DFT results

Compound	Space group	Functional	Result
Sr4Zn6F19	No. 197	r²SCAN	average Bader volume of Sr 16.5 Å3; average Bader volume of Zn 9.1 Å3; average Bader volume of F 13.5 Å3
CuP4S3I	No. 64	r2SCAN+rVV10	average Bader volume of Cu 14.7 Å3; average Bader volume of P 19.6 Å3; average Bader volume of S 28.0 Å3; average Bader volume of I 40.3 Å3
Pb2CoTeO6	No. 2	r2SCAN+U	average Bader volume of Pb 19.2 Å3; average Bader volume of Co 9.0 Å3; average Bader volume of Te 8.3 Å3; average Bader volume of O 12.3 Å3
ordered Ba0.25Sr0.75S	No. 65	r2SCAN+rVV10	average Bader volume of Ba 26.2 Å3; average Bader volume of Sr 19.3 Å3; average Bader volume of S 36.2 Å3
C10H8N14O10	No. 2	r2SCAN+rVV10	average Bader volume of C 7.3 Å3; average Bader volume of H 3.4 Å3; average Bader volume of O 15.1 Å3; average Bader volume of N 11.9 Å3
Sr2NiAl4Ge2	No. 139	r²SCAN	average Bader volume of Sr 20.4 Å3; average Bader volume of Ni 30.8 Å3; average Bader volume of Al 10.0 Å3; average Bader volume of Ge 36.8 Å3
C21H15NO8	No. 1	r2SCAN+rVV10	average Bader volume of C 9.4 Å3; average Bader volume of H 4.7 Å3; average Bader volume of O 16.9 Å3; average Bader volume of N 13.9 Å3
TlPt2S3	No. 166	r2SCAN+rVV10	average Bader volume of Tl 28.2 Å3; average Bader volume of Pt 17.9 Å3; average Bader volume of S 22.3 Å3
Sc4Co3Au	No. 123	r²SCAN	average Bader volume of Sc 10.9 Å3; average Bader volume of Co 20.8 Å3; average Bader volume of Au 27.7 Å3
Zr3PdAl3Ge2	No. 189	r²SCAN	average Bader volume of Zr 15.4 Å3; average Bader volume of Pd 28.4 Å3; average Bader volume of Al 10.1 Å3; average Bader volume of Ge 26.1 Å3
PbMn5Cl12	No. 12	r2SCAN+U+rVV10	average Bader volume of Pb 22.9 Å3; average Bader volume of Mn 11.5 Å3; average Bader volume of Cl 29.3 Å3
Ti2Ni3In2	No. 166	r²SCAN	average Bader volume of Ti 10.4 Å3; average Bader volume of Ni 15.7 Å3; average Bader volume of In 20.9 Å3
C15H16N4O2	No. 9	r2SCAN+rVV10	average Bader volume of C 9.6 Å3; average Bader volume of H 6.0 Å3; average Bader volume of O 16.7 Å3; average Bader volume of N 14.5 Å3
La12ZrIn3	No. 123	r²SCAN	average Bader volume of La 30.4 Å3; average Bader volume of Zr 37.5 Å3; average Bader volume of In 40.9 Å3
Y2CuSi	No. 38	r²SCAN	average Bader volume of Y 17.3 Å3; average Bader volume of Cu 25.3 Å3; average Bader volume of Si 28.9 Å3
KAgSeF6	No. 149	r²SCAN	average Bader volume of K 21.1 Å3; average Bader volume of Ag 21.5 Å3; average Bader volume of Se 9.6 Å3; average Bader volume of F 16.7 Å3